Simulation summary

r2SCAN + spin-orbit coupling gives n-type carriers in open-framework elemental silicon (Si24) (remark: The undoped crystal's own electrons and holes change the coefficient by 10 μV/K or more up to 10¹⁹ per cm³ at 900 K, and the second set's often at heavier doping and lower temperature too. Those values hang on the gap, and on giving electrons and holes the same relaxation time. r2SCAN usually makes a gap too narrow. HSE06 gives these bands a gap of 1.03 eV) a Seebeck coefficient at 600 K (doping 1e+18 per cm³) of -593 μV/K, a Seebeck coefficient at 600 K (doping 1e+19 per cm³) of -401 μV/K, a Seebeck coefficient at 600 K (doping 1e+20 per cm³) of -208 μV/K and a Seebeck coefficient at 600 K (doping 1e+21 per cm³) of -65 μV/K.